{"compound": "(101) surface of α-cristobalite SiO₂ with 4.9 Q³ silanols/nm²", "system": "band of the O-H stretch of OH bonded to Si (one mode per cell) at the reacting site after the step Ru(chd)(CO)3 → Ru(chd)(CO)2* + CO (chd = 1,3-cyclohexadiene), 1.6 nm² cell", "method": "rev-vdW-DF2", "remark": "such values missed their lab check in r2SCAN+rVV10; the product may have lower forms", "harmonic frequency [cm⁻¹]": 3688}